Computed values

| Crystal | System | Method | Remark | Shift of the electron barrier (doped less clean) [eV] |
|---|---|---|---|---|
| substitutional As on the Si site at the NiSi(212)/Si(001) interface | 1.69×10¹⁴ per cm² | hybrid DFT (HSE06) | a nearly equal site gives another shift; an idealized interface; the same calculation in r2SCAN failed its lab check | -0.37 |